Simulation summary

With PBEsol, we obtain for ordered LiMg0.5Zn0.5As (P-4m2, no. 115) (superlattice period 2 + 2) an average lattice thermal conductivity at 300 K of 4.837 W/mK, a κL perpendicular to c at 300 K of 5.355 W/mK, a lattice thermal conductivity parallel to c (300 K) of 3.801 W/mK and a mean κ_lat of the monoisotopic crystal at T = 300 K of 4.941 W/mK.

Calculations on ordered ZrNbSn0.5Ge0.5 (Cmcm, no. 63) with r²SCAN+SOC yield a volume of 20.0 Å3/atom.

Calculations on CdAg2SiSSe3 (Cm, no. 8) with PBEsol yield a volume of 24.0 Å3/atom.

With r²SCAN, we obtain for ordered PbSi0.25Ge0.75 (P3m1, no. 156) an electronic density of states near the Fermi level (within about 0.2 eV) of 0.138 states/eV per atom.